Calculated properties

RPBE on rescaled r2SCAN geometries gives an isolated 0.67 nm thick (010) slab of orthorhombic nickel silicide (NiSi) in Pnma (4 atomic layers, with 3.5 O atoms/nm² adsorbed in an ordered layer on the top face) (remark: not checked against measurements) an energy of adsorption per oxygen atom from 1/2 O2, negative when bound, neglecting zero-point vibrations of -3.26 eV.
r2SCAN predicts that an isolated 1.13 nm thick (110) slab of cubic cobalt silicide (CoSi2) in Fm-3m (6 atomic layers, with 5 O atoms/nm² adsorbed in an ordered layer on the top face) (remark: not checked against measurements) has an energy of adsorption per oxygen atom from 1/2 O2, negative when bound, neglecting zero-point vibrations of -3.69 eV.